monoclinic Rb<sub>12</sub>Zn<sub>17</sub>SnS<sub>24</sub> [C2, monoclinic] by r²SCAN => shear modulus 15 GPa, Young modulus 39 GPa
monoclinic BiAlO<sub>3</sub> [P2<sub>1</sub>/c, monoclinic] by r²SCAN+rVV10 => shear modulus 40 GPa, Young modulus 99 GPa
hexagonal Zr<sub>4</sub>GaC<sub>3</sub> [P6<sub>3</sub>/mmc, hexagonal] by r²SCAN => shear modulus 125 GPa, Young modulus 301 GPa
Sc2S3 [Cm] by r²SCAN+rVV10 => shear modulus 41 GPa, Young modulus 102 GPa
orthorhombic Th<sub>2</sub>Tc<sub>3</sub>CoSi<sub>4</sub> [Ccce, orthorhombic] by r²SCAN => shear modulus 61 GPa, Young modulus 161 GPa
Zr2NbGe2 [P4/mbm] by r²SCAN => shear modulus 97 GPa, Young modulus 240 GPa
triclinic V<sub>2</sub>W<sub>8</sub>Mo<sub>2</sub>O<sub>35</sub> [P-1, triclinic] by r²SCAN+rVV10 => shear modulus 65 GPa, Young modulus 170 GPa
NaBa2SrCdAsS3 [R3m] by r²SCAN => shear modulus 28 GPa, Young modulus 69 GPa